DFT results

Compound; Case; Method; Remark; Result
low-density non-crystalline InGaZnO₄ (mass density 5.24 g/cm³); Ga atom (bonded to 5 O at 1.86 to 2.25 Å), no defects, quench #2; r2SCAN with semicore states; "such values missed their lab check; a learned potential made the glass"; NQCC C_Q for Ga-71 -11.7 MHz
Ga₂O₃ in the amorphous state; "Ga atom (neighbours O at 1.77, 1.86 and 1.92 Å; H at 1.56 Å; nearest metal Ga at 2.94 Å; 1.56 Å from the defect) at an O vacancy holding two H (charge 0; as two H on metals; the missing O was bonded to 4 Ga; nearest metals Ga at 1.8 Å, Ga at 2.1 Å, Ga at 2.2 Å, Ga at 2.3 Å and Ga at 3.2 Å)"; HSE06 on r2SCAN geometries; "such values missed their lab check; a learned potential made the glass"; "NQCC C_Q for Ga-71 -25.9 MHz; EFG asymmetry parameter η 0.39"
amorphous InGaZnO_x (In/Ga/Zn molar ratio 1/3/2); Ga atom (bonded to 4 O at 1.79 to 1.90 Å), no defects, quench #7; LAK on r2SCAN geometries; "such values missed their lab check; a learned potential made the glass"; NQCC C_Q for Ga-71 -19.7 MHz